Simulation summary

crystal & space group & case & functional & remark & result \\
\hline
Zr & #194 & substitutional molybdenum (Mo$_\text{Zr}$) & r²SCAN & - & atomic magnetic moment of molybdenum 0.0 Bohr magnetons; relaxation volume ΔV$_{rel}$ -9.7 Å^3; minimum Mo-Zr distance 2.91 angstrom \\
amorphous Ga$_{2}$O$_{3}$ (a-Ga$_{2}$O$_{3}$) & - & Ga atom (neighbours O at 1.89, 1.92, 1.98, 2.00 and 2.01 Å; nearest metal Ga at 2.93 Å; 3.21 Å from the defect) at interstitial H (charge +1; as a hydroxyl; nearest metals Ga at 2.4 Å, Ga at 2.5 Å, Ga at 2.6 Å, Ga at 2.7 Å and Ga at 3.2 Å) & LAK on r2SCAN geometries & such values missed their lab check; a learned potential made the glass; the sign means little, as η is near 1 & ⁷¹Ga quadrupole coupling C_Q (eQV_zz/h) 10.0 MHz; EFG tensor asymmetry 0.89 \\
clean Si-Co-Si trilayer-terminated CoSi$_{2}$(111) & - & I atom (bonded to Si, and to Co of the surface) of intact adsorbed SiH2I2, coverage 0.91 per nm² & RPBE ΔSCF on r2SCAN+rVV10 geometries & not checked against measurements; at best metastable, as a reacted form is lower & I 3d5/2 binding energy shift relative to I bonded to Si in gas-phase SiH$_{2}$I$_{2}$ (work function of the adsorbate-free surface added) -1.08 eV \\
Al$_{2}$Li$_{3}$ & #166 & r2SCAN structure & LAK + Boltzmann transport with a constant mean free path & the same calculation in r2SCAN missed its lab check & n$_{H}$(295 K) from the magnitude of the mean Hall coefficient 1.59 ×10²² cm⁻³; Hall mobility μ$_{H}$ at 295 K per nanometer of mean free path 2.29 cm²/Vs \\
methylated amorphous SiO$_{2}$ with 2.8 Si-CH$_{3}$/nm² and 1.4 OH/nm² (model of SiOCH) & - & benzenethiol adsorbed, 1.45 nm² cell & r2SCAN+rVV10 & one patch of a glass that a learned potential made; the slab may have a lower form & adsorption-induced dipole moment per cell, positive if its positive end points away from the surface -0.06 e Å; zero-point vibrational energy correction to E$_{ads}$ 0.03 eV; adsorption entropy ΔS$_{ads}$ at 250 °C and 1 bar, harmonic approximation -170 J/(mol K) \\
gas-phase dissociative electron attachment e⁻ + (CH2SiCl2)2 → C2H4Cl3Si2 (SMILES Cl[Si]1C[Si](Cl)(Cl)C1) + Cl⁻ & - & parent molecule: 1,1,3,3-tetrachloro-1,3-disilacyclobutane & B2GP-PLYP-D3(BJ)//ωB97X-D3(BJ) & not checked against measurements & thermochemical reaction threshold ΔE(0 K) 1.19 eV \\
gas-phase dissociative ionization e⁻ + In(C5Me5)Me2 → InMe2⁺ + C5Me5 + 2 e⁻ & - & - & r2SCAN-D4//ωB97X-D3(BJ) & not checked against measurements & thermochemical reaction threshold ΔE(0 K) 7.97 eV \\
alpha-Al2O3 & R-3c & interstitial Na & r²SCAN & - & shortest Na–O bond length, q = +1 2.03 angstrom \\
the reaction Al(CH3)3* → Al(CH3)2* + CH3* on Mo(111) & - & - & rev-vdW-DF2 & - & d$_{TS}$(Al-C), breaking bond 2.61 angstrom; imaginary frequency of the transition state (magnitude, rigid slab) 44 1/cm; total net Bader charge of the adsorbed species in the TS geometry -0.30 e; zero-point energy contribution to the forward activation barrier -0.04 eV \\
breakup of the free negative ion WF$_{3}$Cl⁻ into WF$_{2}$Cl⁻ and F fragments & - & - & ωB97M-V//ωB97X-D3(BJ) & not checked against measurements & dissociation energy at 0 K 6.21 eV \\
TiSi2 & Fddd & Ta on Si's site & r²SCAN & not checked against measurements & defect formation energy of dissolved Ta, chemical potentials fixed by bulk Ta and bulk Si 1.50 eV \\
Ga$_{2}$Mg & #55 & r2SCAN structure, axes c < a < b & LAK & - & product of bulk resistivity and electron mean free path for current along a, with constant mean free path 19.0 ×10⁻¹⁶ Ω m²; resistivity–mean free path product for transport along b, constant-λ approximation 32.0 ×10⁻¹⁶ Ω m²; ρ₀λ product along c (constant mean free path approximation) 12.0 ×10⁻¹⁶ Ω m²; ρλ (constant λ, from direction-averaged σ) 18.0 ×10⁻¹⁶ Ω m² \\
amorphous HfO$_{2}$ film surface with an areal OH density of 6.7/nm² & - & reaction MoO2Cl2 → MoO2Cl* + Cl*, 1.19 nm² cell, gas at 10 Pa & transition-state theory on rev-vdW-DF2//r2SCAN+rVV10 & this method missed its lab check on sticking probabilities; a higher saddle may lie on the way; one patch of a glass that a learned potential made; other bonds change too; the saddle may be that of another motion & common logarithm of the forward reaction rate coefficient (per second, from the adsorbed state) at 250 °C 12.0 \\
the gas-phase dissociative electron attachment e⁻ + InMe(nPr) → In(nPr)⁻ + CH3 & - & - & B2GP-PLYP-D3(BJ)//ωB97X-D3(BJ) & not checked against measurements & thermochemical reaction threshold ΔE(0 K) 0.88 eV \\
Ti(NH$_{3}$)F(ads) → TiF(ads) + NH$_{3}$(ads) on mixed-terminated (N/Ti) TiN(100) & - & - & r2SCAN+rVV10//rev-vdW-DF2 & this method puts whole depositions too far uphill & energy of reaction with all species adsorbed separately 0.39 eV \\
cyclo[CCCH$_{2}$CH$_{2}$CCHCH$_{2}$CH]_ads → cyclo[CCCH$_{2}$CH$_{2}$CCCH$_{2}$CH]_ads + H_ads at the ruthenium (0001) surface & - & - & harmonic transition-state theory on optB88-vdW//rev-vdW-DF2 & the same calculation in rev-vdW-DF2 missed its lab check on barriers & log10 of the forward rate constant in s⁻¹ at 200 °C 10.7; log10 of the forward rate constant in s⁻¹ at 300 °C 11.2; log10 of the forward rate constant in s⁻¹ at 400 °C 11.5; log10 of the reverse rate coefficient in s⁻¹ per surface site at 300 °C, for unit coverages of the reacting species 7.4 \\
P42/nmc tetragonal Hf$_{0.5}$Zr$_{0.5}$O$_{2}$, Sc on 12.5% of cation sites, compensating O vacancies on 3.12% of O sites & - & clamped to the polar phase's (111) plane at +2% biaxial strain, in its own lowest orientation, one quasi-random Hf14Zr14Sc4O62 cell & GGA-PBEsol & the same calculation in r2SCAN+rVV10 missed its lab check; the tetragonal cell is distorted, and is tetragonal only on average & tr(ε^S)/3 (static, relative) 32.0; static permittivity normal to the film at fixed strain, with its fourfold axis at about 55° to the film's normal 27.2; smallest principal component of the clamped static dielectric tensor 22.8; intermediate principal component of the static permittivity tensor (clamped) 31.7; largest principal static relative permittivity ε^S 41.4 \\
amorphous In-Ga oxide (In:Ga = 1:5) & - & Ga atom (neighbours O at 1.81, 1.82 and 1.87 Å; nearest metal Ga at 2.74 Å; 1.84 Å from the defect) at an O vacancy (charge +1; the missing O was bonded to 3 Ga; nearest metals Ga at 1.8 Å, Ga at 2.2 Å, Ga at 2.4 Å, Ga at 3.4 Å and Ga at 3.5 Å) & LAK on r2SCAN geometries & not checked against measurements; a learned potential made the glass; the isotropic part lacks core polarization; this form is never the stable one in HSE06 & isotropic ⁶⁹Ga hyperfine interaction A$_{iso}$ 661 MHz; ⁶⁹Ga hyperfine tensor eigenvalue closest to zero 604 MHz; ⁶⁹Ga hyperfine principal value (intermediate in magnitude) 607 MHz; principal value of A(⁶⁹Ga) with the largest magnitude 773 MHz \\
gaseous Ag(PF3)⁻ & - & anion of: (trifluorophosphine)silver & ωB97M-V//ωB97X-D3(BJ) & - & spin multiplicity of the ground state 1 \\
Sn$_{7}$Os$_{3}$ & #229 & r2SCAN structure & r2SCAN + Boltzmann transport with a constant mean free path & this method missed its lab check & normal Hall coefficient at 295 K (low field, negative for n-type conduction) 10.6 ×10⁻¹⁰ m³/C \\
ZnGaInO$_{4}$ & #10 & indium vacancy (V$_\text{In}$), Ga and Zn ordered in rows, charge -1, spin 1, on the In site with 6 O at a mean 2.19 Å, about C2h symmetry & r2SCAN on HSE06 geometries & this charge is never the stable one & integrated spin density summed over all Ga sites -0.01 electrons; integrated spin density summed over all In sites -0.02 electrons; integrated spin density summed over all O sites 1.98 electrons; integrated spin density summed over all Zn sites 0.05 electrons \\
bare tungsten(110) & - & HfI4 adsorbed on a full inhibitor layer of 3-hexyne (bound by hexyne → C6H9* + ½ H2; 3.4 per nm²), less one molecule per cell,, 1.48 nm² cell & rev-vdW-DF2//r2SCAN+rVV10 & not checked against measurements & adsorption energy for molecular (undissociated) adsorption, negative if favourable -0.74 eV \\
gaseous Fe(O2CH) & - & name: (formato)iron & B2GP-PLYP-D3(BJ)//ωB97X-D3(BJ) & the quartet is spin-contaminated, so the true gap may differ much; a ground state's spin is unsure & electronic energy difference E(quartet) − E(sextet) 0.55 eV \\
clean In$_{2}$O$_{3}$(111) slab with the bixbyite structure & - & reaction In* + 3 HCl(g) + en(g) → In vacancy holding 3 H + InCl3(en)(g) (en = ethylenediamine) at a top In atom (originally bonded to 5 O), 1.78 nm² cell & r2SCAN+rVV10 & not checked against measurements; the last uptake includes an O atom's return to its site & overall ΔE per removed atom -3.23 eV \\